## ordered PtGe0.5Si0.5 (#11)
GGA-PBEsol results
average Pt-site bond length (10 nearest neighbors): 2.706 angstrom

## PtNi3Ge4 (#11)
GGA-PBE results
average Pt-site bond length (10 nearest neighbors): 2.681 angstrom

## PtPd2NiSi4 (#6)
GGA-PBEsol results
average Pt-site bond length (10 nearest neighbors): 2.616 angstrom

## ordered PtNiGe0.5Si1.5 (#6)
GGA-PBEsol results
average Pt-site bond length (10 nearest neighbors): 2.636 angstrom